Simulation summary

At the r2SCAN+SOC level, CoGeS [P2_1/c, no. 14] (remark: The undoped crystal's own electrons and holes change the coefficient by 10 μV/K or more up to 10¹⁸ per cm³ at 300 K, up to 10²⁰ at 600 K and up to 10²⁰ at 900 K, and the second set's often at heavier doping and lower temperature too. Those values hang on the gap, and on giving electrons and holes the same relaxation time. r2SCAN usually makes a gap too narrow. HSE06 gives these bands a gap of 0.39 eV) shows an electrical conductivity per relaxation time σ/τ of the undoped material at 300 K of 0.088 ×10¹⁸ per Ω m s, an electrical conductivity per relaxation time σ/τ of the undoped material at 600 K of 1.9 ×10¹⁸ per Ω m s and an electrical conductivity per relaxation time σ/τ of the undoped material at 900 K of 6.3 ×10¹⁸ per Ω m s.
At the r2SCAN+SOC level, ZnO [R3m] (remark: The undoped crystal's own electrons and holes change the coefficient by 10 μV/K or more up to 10¹⁸ per cm³ at 900 K, and the second set's often at heavier doping and lower temperature too. Those values hang on the gap, and on giving electrons and holes the same relaxation time. r2SCAN usually makes a gap too narrow. HSE06 gives these bands a gap of 2.47 eV) shows an a-axis electrical conductivity per relaxation time σ/τ of the undoped material at 900 K of 0.0063 ×10¹⁸ per Ω m s and a c-axis electrical conductivity per relaxation time σ/τ of the undoped material at 900 K of 0.0062 ×10¹⁸ per Ω m s.